gas-phase ion-pair formation e⁻ + ZnCl(OPh) → ZnCl⁻ + OPh⁺ + e⁻ by ωB97M-V//ωB97X-D3(BJ) (remark: not checked against measurements) -> thermochemical threshold energy at 0 K 9.28 eV
gas-phase dissociative ionization e⁻ + Ru(acac)(CO) → Ru(CO)⁺ + acac + 2 e⁻, acac: acetylacetonato by PBE0-D3(BJ)//ωB97X-D3(BJ) (remark: not checked against measurements) -> thermochemical threshold energy at 0 K 11.34 eV
gas-phase dissociative ionization e⁻ + B(vinyl)3 → B(vinyl)2⁺ + C2H3 + 2 e⁻ by ωB97M-V//ωB97X-D3(BJ) (remark: not checked against measurements) -> thermochemical threshold energy at 0 K 10.77 eV
Br-loss channel forming WCl3Br⁻ in DEA to gaseous WCl3Br2 by ωB97M-V//ωB97X-D3(BJ) (remark: not checked against measurements; far from the other functionals) -> thermochemical threshold energy at 0 K -0.45 eV
gas-phase dissociative electron attachment e⁻ + SeHPh → SeH + Ph⁻ by ωB97M-V//ωB97X-D3(BJ) (remark: not checked against measurements) -> thermochemical threshold energy at 0 K 2.01 eV
reaction Ir(CO)4(g) + e⁻ → Ir(CO)3⁻(g) + CO⁺(g) + e⁻ by PBE0-D3(BJ)//ωB97X-D3(BJ) (remark: not checked against measurements) -> thermochemical threshold energy at 0 K 12.96 eV
the gas-phase ion-pair formation e⁻ + Ru(cod) → Ru⁻ + cod⁺ + e⁻, cod: 1,5-cyclooctadiene by ωB97M-V//ωB97X-D3(BJ) (remark: not checked against measurements; an atom's spin-orbit lowering may be too small) -> thermochemical threshold energy at 0 K 10.48 eV
Br-loss channel forming IrO⁻ in DEA to gaseous IrOBr by ωB97M-V//ωB97X-D3(BJ) (remark: not checked against measurements) -> thermochemical threshold energy at 0 K 1.42 eV